Calculations on MnPt6Au [P4/mmm] with DFT (r2SCAN) yield a magnitude of e²qQ/h at the Au site of 40.6 MHz and a maximum gold nuclear quadrupole resonance (NQR) frequency of 20.3 MHz.